Computed values

hybrid DFT (HSE06) predicts that WPd3 (I4/mmm) (at 5 GPa) has a lowest optical-branch frequency at the BZ center (negative for an imaginary mode) of 126.7 cm^-1. MACE-MPA-0 (machine-learned potential) predicts that ZrHfMo (I4mm) (remark: without LO-TO splitting) has a maximum zone-center phonon frequency (no LO-TO splitting) of 146 cm^-1. MACE-MPA-0 (machine-learned potential) predicts that BaLaNO (R3m) has a cell volume per atom of 20.0 Å3/atom. r2SCAN+D3(BJ) gives SrYAl2Ga2 (Imm2) a ΔEf of -0.48 eV atom⁻¹.